{"formula": "CrRu2Ir", "sg": "Pnma", "xc": "r²SCAN", "formation enthalpy [eV per atom]": -0.03}
{"formula": "B4Ir4Pr", "sg": "#86", "xc": "r²SCAN", "formation enthalpy [eV per atom]": -0.62}
{"formula": "As6Ca3HfSc2", "sg": "#12", "xc": "r²SCAN", "formation enthalpy [eV per atom]": -1.35}
{"formula": "CrLi2S4U", "sg": "#10", "xc": "r²SCAN", "formation enthalpy [eV per atom]": -1.48}